Task: estimate the ωB97M-V/SMD//B3LYP-D4 with no outer waters result for [CrCl(H2O)4]⁺(aq) (square pyramidal, quintet).
Answer: intrinsic atomic orbital charge on Cr 1.22 e, intrinsic atomic orbital charge on the Cl ligand -0.70 e, mean intrinsic atomic orbital charge per water ligand 0.12 e, intrinsic atomic orbital charge on the most positive H 0.442 e and spin population on Cr 3.90

Task: estimate the ωB97M-V/SMD//B3LYP-D4 with no outer waters result for [CrCl(OH)2(H2O)3] (solvent: water) (oct., spin mult. 4).
Answer: intrinsic atomic orbital charge on Cr 1.45 e, intrinsic atomic orbital charge on the Cl ligand -0.70 e, mean intrinsic atomic orbital charge per water ligand 0.15 e, mean intrinsic atomic orbital charge per hydroxide ligand -0.61 e, intrinsic atomic orbital charge on the most positive H 0.438 e and spin population on Cr 2.89

Q: What does ωB97M-V/SMD//B3LYP-D4 with no outer waters give for aqueous [CrF(H2O)5]⁺ (octahedral, quintet)?
A: The intrinsic atomic orbital charge on Cr is 1.27 e, the intrinsic atomic orbital charge on the F ligand is -0.76 e, the mean intrinsic atomic orbital charge per water ligand is 0.10 e, the intrinsic atomic orbital charge on the most positive H is 0.437 e and the spin population on Cr is 3.86.

Task: estimate the ωB97M-V/SMD//B3LYP-D4 with no outer waters result for aqueous [CrO2(O2)(OH)]⁻ (roughly trigonal bipyramidal, singlet, ligand bound by 2 O; ligand, in any protonation state: peroxide).
Answer: intrinsic atomic orbital charge on Cr 1.42 e, intrinsic atomic orbital charge on the O2 ligand -0.84 e, mean intrinsic atomic orbital charge per oxo ligand -0.57 e, intrinsic atomic orbital charge on the hydroxide ligand -0.44 e and intrinsic atomic orbital charge on the most positive H 0.400 e